DFT results

RbBa₂TaO₅ (rubidium barium tantalum oxide) (space group Immm), (100) slab, d_slab = 8.1 Å by DFT (PBEsol) -> theoretical band gap 2.50 eV